Calculated properties

compound	symmetry	system	functional	remark	result
amorphous In-Ga-Zn oxide (In:Ga:Zn = 2:1:1)	-	In atom (neighbours O at 2.02, 2.11, 2.17, 2.17 and 2.39 Å; nearest metal In at 3.14 Å; 4.36 Å from the defect) at an O vacancy holding one H (charge 0; as H on metal; the missing O was bonded to 3 In and 1 Zn; nearest metals Ga at 1.7 Å, In at 1.8 Å, In at 2.3 Å, Zn at 2.9 Å and In at 3.6 Å)	r²SCAN	not checked against measurements; a learned potential made the glass; this method's Ga and In couplings were 30 to 70% too small in two measured radicals; the isotropic part lacks core polarization; this form is never the stable one in HSE06	isotropic ¹¹⁵In hyperfine coupling 130 MHz; principal ¹¹⁵In hyperfine value (smallest in size) 127 MHz; principal ¹¹⁵In hyperfine value (middle in size) 128 MHz; principal ¹¹⁵In hyperfine value (largest in size) 134 MHz
adlayer of acac on Ni/Si-terminated NiSi(010) (axes b < a < c)	-	1.73 nm² cell, acac: acetylacetonate	rev-vdW-DF2	not checked against measurements; a forced packing, past saturation	mean formation energy per adsorbate (4.0 per nm², against CH4(g), H2O(g) and H2(g)) 4.04 eV; mean formation energy per adsorbate (4.6 per nm², against CH4(g), H2O(g) and H2(g)) 4.45 eV
(100)-oriented Si0.5Ge0.5 in the 2×1 dimer reconstruction with one chemisorbed H at every dimer atom	-	O atom (in O3Ru; bonded to Ru; one of 2 alike) of reacted RuO4 (split into O3Ru (on Ge and Si) and O (on Si)), surface concentration Γ = 0.82 nm⁻²	r2SCAN ΔSCF on r2SCAN+rVV10 geometries	not checked against measurements; one random arrangement of the alloy; other products may be lower; less sure, as electrons probably drifted into a level that the hole pulls down	core-level O 1s binding-energy shift (relative to O bonded to Ru in gaseous RuO4) -4.38 eV; final-state (screening) part of the O 1s shift (relative to O bonded to Ru in gaseous RuO4) -3.12 eV
orthorhombic LaNiSn	Pnma	relaxed using the r2SCAN functional, b the shortest axis and a the longest	LAK + Boltzmann transport with a constant relaxation time	the same calculation in r2SCAN missed its lab check on Hall coefficients for a constant mean free path	ordinary weak-field Hall coefficient at 295 K (negative if electron-like) (field along a) 6.94 ×10⁻¹⁰ m³/C; ordinary weak-field Hall coefficient at 295 K (negative if electron-like) (field along b) 3.80 ×10⁻¹⁰ m³/C; ordinary weak-field Hall coefficient at 295 K (negative if electron-like) (field along c) 1.44 ×10⁻¹⁰ m³/C; ordinary weak-field Hall coefficient at 295 K (negative if electron-like) (averaged over directions) 4.06 ×10⁻¹⁰ m³/C
Cl/Ge(001)-(2×1), Cl-covered everywhere but the reaction site	-	reaction Si2H6(g) → Si2H5* + H* (dissociative adsorption) at the two atoms of one dimer (bare Ge and bare Ge), lateral cell area of 2.56 nm²	rev-vdW-DF2//r2SCAN+rVV10	not checked against measurements	adsorption energy before reaction (negative if bound) -0.86 eV; reaction energy (from the separated reactants to the product) -1.39 eV
wurtzite GaN with Ca on 4.17% of the cation sites and Zr on 4.17% of the cation sites	-	stress-free, one quasi-random Ga44Ca2Zr2N48 cell, uniform polarization reversal through the layered hexagonal structure	LDA	not checked against measurements	switching barrier 400.9 meV per formula unit; energy of the reversed state relative to the start, with the dopants left in place 3.7 meV per formula unit; spontaneous polarization (half the charge switched along c) 131.4 μC/cm²
gas-phase dissociative ionization e⁻ + GeMe3(Me-amd) → GeMe3 + Me-amd⁺ (rearranged) + 2 e⁻	-	Me-amd: N,N'-dimethylacetamidinato	r2SCAN-D4//ωB97X-D3(BJ)	not checked against measurements	thermochemical threshold energy at 0 K 11.35 eV
unsupported 8-cation-layer (111) slab cleaved from ferroelectric o-HfO2 (Pca21)	-	c-axis polarization, 4 H2O added to each side of the slab, in-plane cell area 45 Å²	r2SCAN+rVV10	not checked against measurements	spacing between cation layers 7 and 8 (counted from the polarization's positive face) 2.954 Å
V_O centre in the near-interface region of the SiO2/4H-SiC(1-100) system	-	1.2 Å from interface 2 in a-SiO2, coordinated by 2 Si	r²SCAN	one site in one model; a metastable level in HSE06; the defect moves or rebonds away from this site; the same calculation in HSE06 missed its lab check	transition level above valence band of 4H-SiC (0/-1) 1.98 eV; transition level above valence band of 4H-SiC (-1/-2) 2.02 eV
MoOCl4/H(1 ML, fcc)/Co(0001)	-	intact molecule, surface coverage 1.19 nm^-2	r2SCAN+rVV10	-	net Bader charge on the adsorbate -0.52 e; work function change on adsorption 1.69 eV; magnitude of the adsorbate's Hirshfeld spin moment 0.60 μB
reaction IrF2Cl2(g) + e⁻ → IrF2Cl⁺(g) + Cl⁻(g) + e⁻	-	-	B2GP-PLYP-D3(BJ)//ωB97X-D3(BJ)	not checked against measurements; a ground state's spin is unsure	thermochemical threshold energy at 0 K 9.35 eV
amorphous In2O3	-	O atom (bonded to 4 In; 3.58 Å from the defect) at interstitial H (charge -1; as H on metal; nearest metals In at 1.9 Å, In at 2.0 Å, In at 2.9 Å, In at 3.1 Å and In at 3.1 Å)	LAK on r2SCAN geometries	such values missed their lab check; a learned potential made the glass; usually not the lowest form at this charge	quadrupole coupling C_Q of ¹⁷O 2.56 MHz